Relaxed structures from a DFT study of Au at the coincidence interface of Mo(110) with TiN(001)

They can include metastable forms and reference structures, such as a clean host or a free molecule. Learned potentials proposed many of the starting structures, and made any amorphous part.

A periodic cell (AuMo69N40Ti40), relaxed in r2SCAN with the first 32 atoms held:
150
Lattice="8.1857 0 0 1.819 10.29 0 0 0 22.2019" pbc="T T T"
N 4.09 0.006 18.455
N 6.087 2.063 18.514
N 3.911 8.24 18.514
N 8.182 0.006 18.633
Ti 6.169 0.065 18.627
Ti 4.034 2.012 18.583
Ti 6.021 4.099 18.626
Ti 3.978 6.204 18.626
Ti 5.964 8.291 18.583
Ti 3.829 10.238 18.627
N 2.019 2.012 18.674
Ti 8.172 2.114 18.725
N 4.009 4.093 18.707
N 8.087 4.115 18.713
Ti 1.993 4.153 18.685
N 1.911 6.188 18.713
N 5.989 6.21 18.707
Ti 8.005 6.15 18.685
Ti 1.826 8.189 18.725
N 7.979 8.291 18.674
Mo 4.085 3.926 20.912
Mo 5.914 6.377 20.912
Mo 2.296 1.406 21.02
Mo 7.702 8.897 21.02
Mo 7.676 1.219 21.227
Mo 5.025 1.287 21.184
Mo 6.89 3.856 21.203
Mo 3.109 6.447 21.203
Mo 4.973 9.016 21.184
Mo 2.322 9.084 21.227
Mo 1.296 3.853 21.275
Mo 8.702 6.45 21.275
Mo 4.093 0.005 1.067
Mo 3.181 2.6 1.114
Mo 5.883 2.576 1.105
Mo 5.005 5.146 1.093
Mo 4.122 7.718 1.1
Mo 6.824 7.695 1.115
Mo 1.376 0.044 1.163
Mo 0.463 2.548 1.173
Mo 2.307 5.14 1.153
Mo 7.701 5.154 1.155
Mo 9.546 7.744 1.174
Mo 8.631 10.252 1.16
Mo 6.809 3.848 3.347
Mo 2.298 1.28 3.36
Mo 5 1.284 3.361
Mo 7.723 1.285 3.377
Mo 1.371 3.848 3.367
Mo 4.099 3.861 3.372
Mo 3.202 6.421 3.355
Mo 5.909 6.433 3.357
Mo 8.645 6.433 3.361
Mo 2.295 9.013 3.356
Mo 5.021 8.992 3.372
Mo 7.713 9.013 3.35
Mo 7.709 5.104 5.533
Mo 1.396 7.766 5.49
Mo 1.382 0.003 5.596
Mo 0.472 2.553 5.582
Mo 3.204 2.571 5.604
Mo 5.914 2.567 5.589
Mo 2.272 5.15 5.595
Mo 5.011 5.142 5.604
Mo 4.109 7.707 5.581
Mo 6.835 7.694 5.638
Mo 5.924 10.281 5.583
Mo 8.632 10.282 5.605
Au 8.661 6.451 7.696
Mo 2.296 1.238 7.803
Mo 7.745 1.248 7.806
Mo 1.385 3.752 7.821
Mo 4.113 3.884 7.838
Mo 6.938 3.905 7.784
Mo 3.154 6.372 7.793
Mo 4.961 8.947 7.847
Mo 2.243 8.971 7.801
Mo 7.678 9.03 7.848
Mo 5.051 1.376 7.86
Mo 5.861 6.417 7.871
Mo 6.379 0.156 9.958
Mo 3.734 2.047 10.031
Mo 8.364 2.435 9.992
Mo 3.566 10.131 9.962
Mo 5.762 4.076 10.089
Mo 2.227 4.468 10.097
Mo 4.261 6.277 10.071
Mo 1.622 7.824 10.054
Mo 6.226 8.298 10.06
Mo 7.807 5.968 10.158
Ti 4.077 0.019 12.068
Ti 8.172 0.013 12.102
Ti 1.987 2.081 12.127
Ti 6.081 2.065 12.116
Ti 7.99 8.247 12.146
Ti 3.897 8.25 12.134
N 2.018 0.006 12.171
N 6.141 0.022 12.172
N 4.021 2.059 12.204
N 8.14 2.081 12.185
Ti 3.984 4.137 12.2
Ti 8.089 4.124 12.168
Ti 1.91 6.189 12.193
Ti 5.984 6.19 12.219
N 1.844 8.235 12.201
N 5.957 8.265 12.225
N 1.949 4.143 12.271
N 6.027 4.104 12.25
N 3.954 6.205 12.265
N 8.021 6.167 12.255
N 4.083 0.013 14.249
Ti 2.029 0.008 14.284
Ti 6.137 0.019 14.285
N 8.176 0.012 14.282
N 1.99 2.068 14.313
Ti 4.034 2.056 14.301
N 6.086 2.066 14.278
Ti 8.136 2.072 14.291
Ti 6.035 4.113 14.341
N 8.085 4.126 14.348
Ti 8.034 6.176 14.335
Ti 1.849 8.244 14.302
N 3.9 8.247 14.29
N 7.994 8.244 14.318
Ti 5.951 8.259 14.308
Ti 1.951 4.129 14.358
N 3.992 4.125 14.355
N 1.9 6.187 14.353
Ti 3.951 6.195 14.352
N 5.994 6.186 14.36
N 2.036 0.01 16.448
Ti 4.086 0.01 16.439
N 6.137 0.009 16.446
Ti 8.18 0.009 16.486
Ti 1.983 2.059 16.508
N 4.04 2.064 16.451
Ti 6.099 2.057 16.458
N 8.137 2.062 16.48
N 1.946 4.123 16.527
Ti 3.989 4.118 16.531
N 6.046 4.125 16.495
Ti 8.096 4.113 16.516
Ti 1.895 6.193 16.516
N 3.947 6.183 16.5
Ti 6.005 6.188 16.531
N 8.046 6.186 16.522
N 1.854 8.246 16.484
N 5.952 8.244 16.454
Ti 3.892 8.251 16.458
Ti 8.009 8.251 16.51

A slab (AuMo69N40Ti40), relaxed in r2SCAN with the first 32 atoms held:
150
Lattice="8.1857 0 0 1.819 10.29 0 0 0 33.25" pbc="T T F"
N 4.089 0.005 12.863
N 6.086 2.062 12.922
N 3.911 8.238 12.922
N 8.182 0.005 13.041
Ti 6.168 0.064 13.035
Ti 4.034 2.011 12.991
Ti 6.02 4.098 13.034
Ti 3.977 6.202 13.034
Ti 5.963 8.289 12.991
Ti 3.829 10.236 13.035
N 2.019 2.01 13.082
Ti 8.172 2.113 13.133
N 4.009 4.092 13.115
N 8.086 4.113 13.121
Ti 1.993 4.152 13.093
Ti 8.005 6.148 13.093
N 1.911 6.187 13.121
N 5.988 6.208 13.115
Ti 1.825 8.187 13.133
N 7.979 8.29 13.082
Mo 4.084 3.924 15.32
Mo 5.913 6.376 15.32
Mo 2.296 1.404 15.428
Mo 7.701 8.896 15.428
Mo 7.676 1.217 15.636
Mo 5.024 1.285 15.592
Mo 6.889 3.854 15.612
Mo 3.108 6.446 15.612
Mo 4.973 9.015 15.592
Mo 2.321 9.083 15.636
Mo 1.295 3.851 15.683
Mo 8.702 6.449 15.683
N 2.042 0.005 6.499
N 6.136 0.005 6.499
N 4.043 2.067 6.505
N 8.138 2.067 6.509
N 1.952 4.123 6.532
N 6.045 4.124 6.524
N 3.952 6.176 6.524
N 8.045 6.177 6.532
N 1.859 8.233 6.509
N 5.954 8.233 6.505
Ti 4.089 0.005 6.669
Ti 8.182 0.005 6.69
Ti 1.997 2.068 6.703
Ti 6.091 2.07 6.686
Ti 3.998 4.125 6.713
Ti 8.091 4.125 6.714
Ti 1.906 6.175 6.714
Ti 5.999 6.176 6.712
Ti 3.906 8.23 6.685
Ti 8 8.232 6.703
Ti 2.038 0.004 8.713
N 4.089 0.005 8.677
Ti 6.14 0.005 8.713
N 8.182 0.005 8.716
N 1.997 2.065 8.735
Ti 4.042 2.066 8.722
N 6.092 2.065 8.701
Ti 8.14 2.064 8.722
Ti 1.952 4.121 8.746
Ti 6.044 4.125 8.739
N 8.092 4.122 8.747
N 1.906 6.178 8.747
Ti 3.953 6.175 8.739
Ti 8.045 6.179 8.746
Ti 1.857 8.236 8.722
N 3.905 8.235 8.701
Ti 5.955 8.234 8.722
N 8.001 8.235 8.735
N 3.998 4.122 8.752
N 6 6.178 8.751
Ti 4.089 0.005 10.83
Ti 6.102 2.06 10.843
Ti 3.895 8.24 10.843
N 2.038 0.005 10.872
N 6.14 0.005 10.872
Ti 8.182 0.005 10.861
Ti 1.989 2.057 10.879
N 4.042 2.064 10.872
N 8.141 2.062 10.905
N 1.95 4.12 10.932
Ti 3.994 4.117 10.909
N 6.047 4.125 10.903
Ti 8.098 4.114 10.885
Ti 1.9 6.187 10.885
N 3.951 6.176 10.903
Ti 6.003 6.183 10.908
N 8.047 6.18 10.932
N 1.856 8.238 10.905
N 5.956 8.236 10.872
Ti 8.008 8.243 10.879
Mo 4.09 0.003 17.677
Mo 3.175 2.6 17.728
Mo 5.877 2.581 17.708
Mo 4.997 5.151 17.711
Mo 4.117 7.719 17.714
Mo 6.819 7.7 17.728
Mo 1.367 0.041 17.775
Mo 0.458 2.55 17.792
Mo 2.302 5.144 17.767
Mo 7.691 5.157 17.766
Mo 9.535 7.747 17.792
Mo 8.631 10.254 17.776
Mo 2.293 1.276 19.974
Mo 4.996 1.292 19.976
Mo 7.707 1.291 19.976
Mo 1.352 3.858 19.979
Mo 4.098 3.857 19.968
Mo 6.812 3.866 19.972
Mo 3.18 6.43 19.975
Mo 5.896 6.439 19.98
Mo 8.637 6.442 19.972
Mo 2.287 9.008 19.987
Mo 5 9.003 19.976
Mo 7.702 9.012 19.982
Mo 1.357 0.008 22.212
Mo 4.08 0.004 22.246
Mo 6.822 0 22.199
Mo 0.461 2.57 22.188
Mo 3.172 2.58 22.205
Mo 5.881 2.556 22.209
Mo 4.994 5.146 22.191
Mo 7.709 5.142 22.195
Mo 2.267 5.155 22.186
Mo 4.117 7.742 22.217
Mo 6.821 7.71 22.213
Mo 9.536 7.713 22.202
Mo 7.692 1.314 24.427
Mo 4.094 3.828 24.43
Mo 1.334 3.858 24.402
Mo 6.827 3.865 24.378
Mo 3.158 6.413 24.378
Mo 8.637 6.455 24.448
Mo 2.311 8.984 24.431
Mo 7.725 9.052 24.388
Mo 2.265 1.256 24.464
Mo 4.981 1.318 24.459
Mo 5.819 6.408 24.483
Mo 5.035 8.976 24.468
Mo 3.004 2.628 26.529
Mo 8.633 2.627 26.533
Mo 7.712 5.161 26.529
Mo 1.51 7.691 26.475
Mo 8.759 10.197 26.515
Mo 1.116 0.069 26.571
Mo 2.352 5.127 26.553
Mo 5.413 4.117 26.739
Au 6.88 7.885 26.698
Mo 4.577 6.349 26.775

A slab (AuMo69N40Ti40), relaxed in r2SCAN with the first 32 atoms held:
150
Lattice="8.1857 0 0 1.819 10.29 0 0 0 33.25" pbc="T T F"
N 4.089 0.005 12.863
N 6.086 2.062 12.922
N 3.911 8.238 12.922
N 8.182 0.005 13.041
Ti 6.168 0.064 13.035
Ti 4.034 2.011 12.991
Ti 6.02 4.098 13.034
Ti 3.977 6.202 13.034
Ti 5.963 8.289 12.991
Ti 3.829 10.236 13.035
N 2.019 2.01 13.082
Ti 8.172 2.113 13.133
N 4.009 4.092 13.115
N 8.086 4.113 13.121
Ti 1.993 4.152 13.093
Ti 8.005 6.148 13.093
N 1.911 6.187 13.121
N 5.988 6.208 13.115
Ti 1.825 8.187 13.133
N 7.979 8.29 13.082
Mo 4.084 3.924 15.32
Mo 5.913 6.376 15.32
Mo 2.296 1.404 15.428
Mo 7.701 8.896 15.428
Mo 7.676 1.217 15.636
Mo 5.024 1.285 15.592
Mo 6.889 3.854 15.612
Mo 3.108 6.446 15.612
Mo 4.973 9.015 15.592
Mo 2.321 9.083 15.636
Mo 1.295 3.851 15.683
Mo 8.702 6.449 15.683
N 2.043 0.005 6.499
N 6.136 0.005 6.498
N 4.044 2.067 6.505
N 8.138 2.067 6.509
N 1.952 4.123 6.532
N 6.045 4.124 6.524
N 3.953 6.176 6.524
N 8.045 6.177 6.532
N 1.86 8.233 6.509
N 5.954 8.233 6.505
Ti 4.089 0.005 6.669
Ti 8.182 0.005 6.69
Ti 1.997 2.068 6.703
Ti 6.091 2.07 6.685
Ti 3.998 4.125 6.713
Ti 8.091 4.125 6.714
Ti 1.907 6.175 6.714
Ti 5.999 6.176 6.712
Ti 3.906 8.231 6.685
Ti 8 8.232 6.703
Ti 2.038 0.005 8.713
N 4.089 0.005 8.677
Ti 6.14 0.005 8.713
N 8.182 0.005 8.716
N 1.997 2.065 8.735
Ti 4.042 2.066 8.722
N 6.092 2.065 8.701
Ti 8.14 2.064 8.722
Ti 1.953 4.121 8.746
Ti 6.045 4.125 8.739
N 8.092 4.122 8.747
N 1.906 6.178 8.747
Ti 3.953 6.175 8.739
Ti 8.045 6.179 8.746
Ti 1.858 8.236 8.722
N 3.906 8.235 8.701
Ti 5.956 8.234 8.722
N 8.001 8.235 8.735
N 3.998 4.122 8.752
N 6 6.178 8.751
Ti 4.089 0.005 10.83
Ti 6.102 2.06 10.843
Ti 3.895 8.24 10.843
N 2.038 0.005 10.872
N 6.14 0.005 10.872
Ti 8.182 0.005 10.861
Ti 1.989 2.057 10.88
N 4.042 2.064 10.872
N 8.141 2.062 10.904
N 1.951 4.12 10.932
Ti 3.994 4.117 10.908
N 6.047 4.125 10.903
Ti 8.098 4.114 10.885
Ti 1.9 6.187 10.885
N 3.951 6.176 10.903
Ti 6.003 6.183 10.907
N 8.047 6.18 10.932
N 1.856 8.238 10.904
N 5.956 8.236 10.872
Ti 8.008 8.243 10.88
Mo 4.089 0.007 17.673
Mo 3.175 2.604 17.731
Mo 5.88 2.584 17.711
Mo 4.999 5.151 17.712
Mo 4.119 7.72 17.714
Mo 6.821 7.698 17.725
Mo 1.366 0.048 17.779
Mo 0.459 2.554 17.785
Mo 2.302 5.144 17.773
Mo 7.697 5.157 17.774
Mo 9.54 7.748 17.789
Mo 8.631 10.256 17.784
Mo 2.287 1.288 19.969
Mo 4.992 1.297 19.977
Mo 7.708 1.297 19.984
Mo 1.356 3.863 19.985
Mo 4.106 3.86 19.977
Mo 6.816 3.865 19.975
Mo 3.183 6.434 19.966
Mo 5.898 6.438 19.978
Mo 8.634 6.447 19.979
Mo 2.29 9.004 19.984
Mo 5.007 9.004 19.972
Mo 7.707 9.019 19.964
Mo 1.362 0.018 22.197
Mo 4.101 0.014 22.228
Mo 6.827 -0.001 22.193
Mo 3.172 2.583 22.194
Mo 5.901 2.567 22.232
Mo 8.632 2.58 22.219
Mo 4.991 5.144 22.209
Mo 7.707 5.135 22.204
Mo 2.276 5.158 22.185
Mo 4.108 7.739 22.207
Mo 6.823 7.728 22.214
Mo 9.541 7.722 22.199
Mo 2.297 1.283 24.444
Mo 5.005 1.288 24.391
Mo 4.081 3.839 24.41
Mo 1.349 3.868 24.399
Mo 3.196 6.449 24.435
Mo 5.929 6.443 24.419
Mo 8.646 6.423 24.429
Mo 2.277 9.016 24.391
Mo 7.719 1.301 24.453
Mo 6.8 3.87 24.491
Mo 4.996 9.033 24.469
Mo 7.696 9.025 24.463
Mo 3.071 2.739 26.525
Mo 2.25 5.165 26.536
Mo 7.867 5.153 26.526
Mo 6.819 7.632 26.491
Mo 3.988 7.742 26.498
Mo 1.295 0.016 26.556
Mo 0.59 2.571 26.555
Mo 9.516 7.775 26.564
Mo 8.853 10.174 26.57
Au 5.079 5.06 26.75

A slab (AuMo69N40Ti40), relaxed in r2SCAN with the first 32 atoms held:
150
Lattice="8.1857 0 0 1.819 10.29 0 0 0 33.25" pbc="T T F"
N 4.089 0.005 12.863
N 6.086 2.062 12.922
N 3.911 8.238 12.922
N 8.182 0.005 13.041
Ti 6.168 0.064 13.035
Ti 4.034 2.011 12.991
Ti 6.02 4.098 13.034
Ti 3.977 6.202 13.034
Ti 5.963 8.289 12.991
Ti 3.829 10.236 13.035
N 2.019 2.01 13.082
Ti 8.172 2.113 13.133
N 4.009 4.092 13.115
N 8.086 4.113 13.121
Ti 1.993 4.152 13.093
Ti 8.005 6.148 13.093
N 1.911 6.187 13.121
N 5.988 6.208 13.115
Ti 1.825 8.187 13.133
N 7.979 8.29 13.082
Mo 4.084 3.924 15.32
Mo 5.913 6.376 15.32
Mo 2.296 1.404 15.428
Mo 7.701 8.896 15.428
Mo 7.676 1.217 15.636
Mo 5.024 1.285 15.592
Mo 6.889 3.854 15.612
Mo 3.108 6.446 15.612
Mo 4.973 9.015 15.592
Mo 2.321 9.083 15.636
Mo 1.295 3.851 15.683
Mo 8.702 6.449 15.683
N 2.042 0.005 6.499
N 6.136 0.005 6.499
N 4.043 2.067 6.505
N 8.138 2.067 6.509
N 1.952 4.123 6.532
N 6.045 4.124 6.524
N 3.952 6.176 6.524
N 8.045 6.177 6.532
N 1.859 8.233 6.509
N 5.954 8.233 6.506
Ti 4.089 0.005 6.67
Ti 8.182 0.005 6.69
Ti 1.997 2.068 6.703
Ti 6.091 2.07 6.686
Ti 3.998 4.125 6.713
Ti 8.091 4.125 6.714
Ti 1.906 6.175 6.714
Ti 5.999 6.176 6.713
Ti 3.906 8.231 6.686
Ti 8 8.232 6.703
Ti 2.038 0.005 8.714
N 4.089 0.005 8.677
Ti 6.14 0.006 8.714
N 8.182 0.005 8.716
N 1.997 2.065 8.735
Ti 4.042 2.066 8.722
N 6.092 2.065 8.701
Ti 8.14 2.064 8.722
Ti 1.952 4.121 8.747
Ti 6.044 4.125 8.74
N 8.092 4.122 8.747
N 1.906 6.178 8.747
Ti 3.953 6.175 8.739
Ti 8.045 6.179 8.746
Ti 1.857 8.236 8.722
N 3.905 8.235 8.701
Ti 5.955 8.234 8.723
N 8.001 8.235 8.735
N 3.998 4.122 8.752
N 6 6.178 8.751
Ti 4.089 0.005 10.83
Ti 6.102 2.06 10.843
Ti 3.895 8.24 10.843
N 2.038 0.005 10.872
N 6.14 0.005 10.872
Ti 8.182 0.005 10.861
Ti 1.989 2.057 10.879
N 4.042 2.064 10.872
N 8.141 2.062 10.905
N 1.95 4.12 10.932
Ti 3.994 4.117 10.909
N 6.046 4.125 10.904
Ti 8.098 4.114 10.885
Ti 1.9 6.187 10.885
N 3.951 6.176 10.903
Ti 6.003 6.183 10.908
N 8.047 6.18 10.932
N 1.856 8.238 10.904
N 5.956 8.236 10.872
Ti 8.008 8.243 10.879
Mo 4.09 0.005 17.678
Mo 3.179 2.601 17.725
Mo 5.88 2.581 17.714
Mo 5.001 5.153 17.715
Mo 4.118 7.723 17.711
Mo 6.821 7.704 17.726
Mo 1.368 0.046 17.78
Mo 0.461 2.554 17.789
Mo 2.306 5.145 17.771
Mo 7.694 5.159 17.766
Mo 9.538 7.751 17.79
Mo 8.632 10.258 17.778
Mo 2.297 1.289 19.97
Mo 5 1.298 19.976
Mo 7.71 1.289 19.993
Mo 1.361 3.862 19.969
Mo 4.104 3.86 19.978
Mo 6.822 3.869 19.974
Mo 3.181 6.438 19.976
Mo 5.895 6.441 19.968
Mo 8.637 6.449 19.976
Mo 2.291 9.012 19.982
Mo 5.007 9.006 19.981
Mo 7.706 9.02 19.981
Mo 1.358 0.003 22.207
Mo 4.097 0.021 22.244
Mo 6.824 0.003 22.211
Mo 0.472 2.588 22.188
Mo 3.188 2.597 22.204
Mo 5.886 2.558 22.224
Mo 7.718 5.141 22.18
Mo 2.282 5.164 22.184
Mo 5.005 5.154 22.191
Mo 4.104 7.745 22.218
Mo 6.817 7.717 22.213
Mo 9.534 7.727 22.203
Mo 2.305 1.291 24.413
Mo 7.727 1.338 24.397
Mo 1.34 3.868 24.434
Mo 6.824 3.887 24.386
Mo 3.173 6.416 24.376
Mo 8.662 6.432 24.427
Mo 7.677 9.018 24.414
Mo 5.04 1.296 24.485
Mo 4.111 3.862 24.47
Mo 5.902 6.446 24.456
Mo 2.281 9.001 24.456
Mo 4.954 8.979 24.496
Mo 1.569 0.051 26.373
Mo 2.97 2.555 26.548
Mo 8.585 2.601 26.491
Mo 1.416 7.576 26.467
Mo 6.991 7.784 26.498
Mo 2.319 5.081 26.59
Mo 7.644 5.174 26.55
Au 8.716 10.282 26.671
Mo 5.392 4.018 26.79
Mo 4.606 6.268 26.755

A slab (AuMo70N40Ti40), relaxed in r2SCAN with the first 32 atoms held:
151
Lattice="8.1857 0 0 1.819 10.29 0 0 0 33.25" pbc="T T F"
N 4.089 0.005 12.863
N 6.086 2.062 12.922
N 3.911 8.238 12.922
N 8.182 0.005 13.041
Ti 6.168 0.064 13.035
Ti 4.034 2.011 12.991
Ti 6.02 4.098 13.034
Ti 3.977 6.202 13.034
Ti 5.963 8.289 12.991
Ti 3.829 10.236 13.035
N 2.019 2.01 13.082
Ti 8.172 2.113 13.133
N 4.009 4.092 13.115
N 8.086 4.113 13.121
Ti 1.993 4.152 13.093
Ti 8.005 6.148 13.093
N 1.911 6.187 13.121
N 5.988 6.208 13.115
Ti 1.825 8.187 13.133
N 7.979 8.29 13.082
Mo 4.084 3.924 15.32
Mo 5.913 6.376 15.32
Mo 2.296 1.404 15.428
Mo 7.701 8.896 15.428
Mo 7.676 1.217 15.636
Mo 5.024 1.285 15.592
Mo 6.889 3.854 15.612
Mo 3.108 6.446 15.612
Mo 4.973 9.015 15.592
Mo 2.321 9.083 15.636
Mo 1.295 3.851 15.683
Mo 8.702 6.449 15.683
Au 4.09 0.017 3.914
Ti 4.089 0.005 6.439
N 8.138 2.064 6.515
N 1.953 4.124 6.536
N 6.044 4.123 6.53
N 3.953 6.178 6.53
N 8.044 6.176 6.536
N 1.86 8.236 6.515
N 2.033 0.007 6.553
N 6.146 0.003 6.553
N 4.042 2.078 6.559
N 5.955 8.223 6.557
Ti 8.182 0.005 6.695
Ti 2 2.063 6.691
Ti 6.088 2.065 6.674
Ti 3.998 4.128 6.713
Ti 8.092 4.123 6.708
Ti 1.906 6.177 6.708
Ti 5.999 6.172 6.713
Ti 3.909 8.235 6.674
Ti 7.997 8.237 6.692
Ti 2.062 0.005 8.712
N 4.089 0.005 8.665
Ti 6.116 0.006 8.712
N 8.182 0.005 8.714
Ti 4.043 2.044 8.719
N 1.997 2.064 8.728
N 6.092 2.063 8.696
Ti 8.14 2.059 8.72
Ti 1.955 4.12 8.742
N 3.998 4.118 8.749
Ti 6.042 4.12 8.736
N 8.091 4.12 8.742
N 1.906 6.18 8.742
Ti 3.955 6.18 8.736
N 5.999 6.183 8.749
Ti 8.042 6.181 8.742
Ti 1.857 8.241 8.72
N 3.905 8.237 8.696
N 8 8.236 8.728
Ti 5.955 8.257 8.719
Ti 4.089 0.005 10.847
Ti 6.102 2.059 10.841
Ti 3.895 8.241 10.841
N 2.039 0.005 10.875
N 6.139 0.005 10.875
Ti 8.182 0.005 10.863
Ti 1.989 2.055 10.876
N 4.042 2.063 10.874
N 8.141 2.062 10.904
N 1.951 4.12 10.93
Ti 3.994 4.118 10.906
N 6.047 4.125 10.902
Ti 8.098 4.113 10.88
Ti 1.899 6.187 10.88
N 3.951 6.176 10.902
Ti 6.003 6.182 10.906
N 8.047 6.18 10.93
N 1.856 8.238 10.904
N 5.956 8.237 10.874
Ti 8.008 8.245 10.876
Mo 4.089 0.005 17.676
Mo 3.176 2.6 17.727
Mo 5.879 2.579 17.711
Mo 4.998 5.15 17.71
Mo 4.118 7.721 17.711
Mo 6.821 7.7 17.727
Mo 1.367 0.045 17.778
Mo 0.459 2.551 17.788
Mo 2.304 5.143 17.767
Mo 7.693 5.157 17.767
Mo 9.538 7.749 17.788
Mo 8.63 10.255 17.778
Mo 2.294 1.281 19.976
Mo 4.994 1.294 19.978
Mo 7.707 1.289 19.986
Mo 1.357 3.856 19.975
Mo 4.101 3.859 19.971
Mo 6.817 3.865 19.972
Mo 3.18 6.435 19.972
Mo 5.896 6.441 19.971
Mo 8.64 6.443 19.975
Mo 2.29 9.01 19.985
Mo 5.003 9.006 19.978
Mo 7.703 9.019 19.976
Mo 1.355 0.01 22.209
Mo 4.089 0.005 22.249
Mo 6.823 0 22.209
Mo 0.461 2.577 22.198
Mo 3.174 2.584 22.209
Mo 5.883 2.556 22.21
Mo 4.998 5.15 22.194
Mo 7.719 5.138 22.183
Mo 2.278 5.161 22.183
Mo 4.113 7.744 22.209
Mo 6.822 7.716 22.209
Mo 9.535 7.723 22.198
Mo 2.282 1.272 24.448
Mo 7.692 1.313 24.428
Mo 1.338 3.866 24.417
Mo 4.104 3.856 24.435
Mo 6.824 3.875 24.382
Mo 3.172 6.425 24.381
Mo 5.891 6.443 24.436
Mo 8.658 6.434 24.417
Mo 2.306 8.986 24.428
Mo 7.715 9.028 24.447
Mo 4.991 1.314 24.471
Mo 5.006 8.986 24.472
Mo 3.042 2.582 26.509
Mo 8.61 2.615 26.515
Mo 1.389 7.687 26.515
Mo 6.954 7.723 26.508
Mo 1.166 0.109 26.577
Mo 2.331 5.094 26.558
Mo 7.665 5.211 26.559
Mo 8.831 10.191 26.577
Mo 5.407 4.021 26.748
Mo 4.588 6.291 26.748

A slab (AuMo70N40Ti40), relaxed in r2SCAN with the first 32 atoms held:
151
Lattice="8.1857 0 0 1.819 10.29 0 0 0 33.25" pbc="T T F"
N 4.089 0.005 12.863
N 6.086 2.062 12.922
N 3.911 8.238 12.922
N 8.182 0.005 13.041
Ti 6.168 0.064 13.035
Ti 4.034 2.011 12.991
Ti 6.02 4.098 13.034
Ti 3.977 6.202 13.034
Ti 5.963 8.289 12.991
Ti 3.829 10.236 13.035
N 2.019 2.01 13.082
Ti 8.172 2.113 13.133
N 4.009 4.092 13.115
N 8.086 4.113 13.121
Ti 1.993 4.152 13.093
Ti 8.005 6.148 13.093
N 1.911 6.187 13.121
N 5.988 6.208 13.115
Ti 1.825 8.187 13.133
N 7.979 8.29 13.082
Mo 4.084 3.924 15.32
Mo 5.913 6.376 15.32
Mo 2.296 1.404 15.428
Mo 7.701 8.896 15.428
Mo 7.676 1.217 15.636
Mo 5.024 1.285 15.592
Mo 6.889 3.854 15.612
Mo 3.108 6.446 15.612
Mo 4.973 9.015 15.592
Mo 2.321 9.083 15.636
Mo 1.295 3.851 15.683
Mo 8.702 6.449 15.683
Au 9.092 5.15 4.161
N 2.043 0 6.507
N 6.135 0.01 6.507
N 4.048 2.066 6.511
N 8.146 2.067 6.511
N 6.051 4.13 6.526
N 3.946 6.17 6.526
N 1.851 8.233 6.511
N 5.95 8.234 6.511
Ti 8.108 4.142 6.581
Ti 1.889 6.158 6.581
Ti 4.089 0.005 6.667
Ti 8.182 0.005 6.691
Ti 2.001 2.064 6.706
Ti 6.099 2.078 6.675
N 1.978 4.097 6.661
Ti 4.005 4.125 6.716
Ti 5.992 6.176 6.716
N 8.019 6.203 6.661
Ti 3.898 8.222 6.675
Ti 7.997 8.236 6.706
Ti 2.035 -0.001 8.713
N 4.089 0.005 8.674
Ti 6.143 0.011 8.713
N 8.182 0.005 8.715
N 1.998 2.065 8.736
Ti 4.045 2.067 8.723
N 6.095 2.069 8.694
Ti 8.141 2.077 8.714
Ti 6.059 4.127 8.736
N 8.094 4.123 8.724
N 1.904 6.177 8.724
Ti 3.938 6.173 8.736
Ti 1.856 8.223 8.714
N 3.902 8.231 8.694
Ti 5.953 8.233 8.723
N 7.999 8.235 8.736
Ti 1.943 4.13 8.758
N 4 4.122 8.753
N 5.997 6.178 8.753
Ti 8.054 6.17 8.758
Ti 4.089 0.005 10.829
Ti 6.103 2.061 10.84
Ti 3.894 8.239 10.84
N 2.038 0.004 10.871
N 6.14 0.006 10.871
Ti 8.182 0.005 10.854
Ti 1.988 2.057 10.88
N 4.042 2.064 10.873
N 8.141 2.062 10.903
N 1.95 4.12 10.942
Ti 3.996 4.117 10.905
N 6.048 4.125 10.904
Ti 8.099 4.114 10.902
Ti 1.899 6.186 10.902
N 3.949 6.175 10.904
Ti 6.002 6.183 10.905
N 8.047 6.18 10.942
N 1.856 8.238 10.902
N 5.955 8.236 10.873
Ti 8.009 8.243 10.88
Mo 4.089 0.005 17.676
Mo 3.176 2.6 17.727
Mo 5.879 2.58 17.711
Mo 4.998 5.15 17.71
Mo 4.118 7.721 17.711
Mo 6.82 7.7 17.727
Mo 1.367 0.045 17.778
Mo 0.459 2.551 17.789
Mo 2.303 5.143 17.767
Mo 7.693 5.157 17.767
Mo 9.537 7.749 17.789
Mo 8.63 10.255 17.778
Mo 2.294 1.281 19.977
Mo 4.994 1.294 19.978
Mo 7.706 1.29 19.986
Mo 1.356 3.857 19.975
Mo 4.101 3.859 19.971
Mo 6.816 3.865 19.973
Mo 3.18 6.435 19.973
Mo 5.895 6.441 19.971
Mo 8.639 6.443 19.975
Mo 2.29 9.011 19.986
Mo 5.002 9.006 19.978
Mo 7.702 9.019 19.977
Mo 1.355 0.01 22.209
Mo 4.088 0.005 22.25
Mo 6.822 0 22.209
Mo 0.461 2.577 22.199
Mo 3.174 2.584 22.21
Mo 5.882 2.556 22.211
Mo 7.718 5.138 22.184
Mo 2.277 5.162 22.184
Mo 4.998 5.15 22.195
Mo 4.113 7.744 22.21
Mo 6.821 7.716 22.21
Mo 9.535 7.723 22.198
Mo 2.281 1.272 24.448
Mo 7.691 1.313 24.429
Mo 1.338 3.867 24.418
Mo 4.104 3.856 24.437
Mo 6.824 3.876 24.383
Mo 3.171 6.425 24.383
Mo 5.89 6.444 24.437
Mo 8.657 6.434 24.418
Mo 2.304 8.987 24.428
Mo 7.714 9.028 24.448
Mo 4.99 1.313 24.472
Mo 5.005 8.987 24.473
Mo 3.043 2.577 26.51
Mo 8.609 2.615 26.515
Mo 1.387 7.686 26.515
Mo 6.953 7.724 26.509
Mo 1.164 0.108 26.578
Mo 2.332 5.088 26.559
Mo 7.664 5.212 26.559
Mo 8.83 10.191 26.578
Mo 5.408 4.016 26.75
Mo 4.588 6.286 26.749
